Simulation summary

- PtCdZn2 (space group I4/mmm): r2SCAN net spin moment 0.00 μB/atom
- F1 Li1 Mg1 O1 (space group #123), (110) surface: r2SCAN surface energy σ 0.26 J m-2
- K4Mg25 (space group I-43m): r2SCAN atomic volume 26.7 Å3/atom
- Fe2 O4 Zn1 (space group #11): a learned potential, on slabs that it relaxed and DFT didn't average surface energy of the equilibrium crystal shape from slabs relaxed with a machine-learned potential rather than DFT 0.94 J m-2, area fraction of the dominant facet family in the Wulff shape (MLIP-relaxed slabs, no DFT relaxation) 29 %, flatness of the Wulff construction from slabs optimized with a machine-learned interatomic potential and not with DFT 1.43, equilibrium morphology elongation (slabs optimised with an ML potential, not with DFT) 1.33, sphericity of the equilibrium crystal shape from slabs relaxed with a machine-learning potential rather than DFT 0.87
- O1 Ti3 (space group #191), (11$\bar{2}$1) surface: r2SCAN vacuum work function 3.83 eV
- Mg3 Ni20 Si6 (space group #225): r2SCAN shear modulus 59 GPa, E-modulus 159 GPa
- Al1 Fe6 Nb4 Si1 (space group #164): r2SCAN net spin moment 0.00 μB/atom
- Y2Si2O7 (space group C2): r2SCAN+rVV10 ρ 4.26 g cm⁻³, energy above the convex hull of competing phases 72 meV/atom, cohesion energy 6.96 eV per atom; vs experiment: Y2Si2O7 (phase not stated): density 4.06 g/cm³
- Co1 Mn1 (space group #221): r2SCAN, from the Fermi surface directionally averaged Drude plasma energy 5.40 eV
- Al1 Si1 Sr2 (space group #160): r2SCAN+rVV10 atomic volume 32.7 Å3/atom
- HfZrO4 (space group P21/c): HSE06 calculated bandgap 5.39 eV
- CdZnS2 (space group P-4m2), (112) surface: the study of adsorption in HSE06+D4 (starting from r2SCAN's structures) E$_{ads}$ of CO (HSE06+D4) -0.39 eV
- Co7 Hf4 Si4 (space group #215): r2SCAN ΔH$_{f}$ -0.58 eV per atom
- β-SiC: r2SCAN+rVV10 net spin moment 0.00 μB/atom
- Ag1 Cu2 O4 V1 (space group #15): r2SCAN net spin moment 0.00 μB/atom
- Cs2 Pb1 Tl2 (space group #15): r2SCAN bulk modulus 12 GPa